First-principles data

compound; symmetry; functional; result; expt.
monoclinic Li3 Ni2 O6 Os1; C2/m; r2SCAN+U shifted to the HSE06 gap; "refractive index at 589 nm (perpendicular to the ab plane) 2.14; refractive index at 589 nm (along b) 2.31; refractive index at 589 nm (along a) 2.34"; -
Pb3(PO4)2; C2/c; r2SCAN shifted to the HSE06 gap; "refractive index at 589 nm (at 24° from a) 1.96; refractive index at 589 nm (along b) 1.98; refractive index at 589 nm (at 47° from c) 1.99"; refractive index 1.9702 (single crystal, at 589 nm, in the basal plane)
orthorhombic Ir2 Pd1 S4; Pnma; r2SCAN shifted to the HSE06 gap; "refractive index at 589 nm (along a) 4.33; refractive index at 589 nm (along b) 4.33; refractive index at 589 nm (along c) 4.65"; -
orthorhombic Hg1 Pr1 Rb1 Se3; Cmcm; r2SCAN+rVV10 shifted to the HSE06 gap; "refractive index at 589 nm (along a) 2.80; refractive index at 589 nm (along b) 2.62; refractive index at 589 nm (along c) 2.81"; -